crystal, symmetry, system, method, substitution energy [eV]
rock-salt lead telluride, Fm-3m, "Pd on the Pb site (PdPb), sublattice concentration 1/16", DFT-r2SCAN, 1.94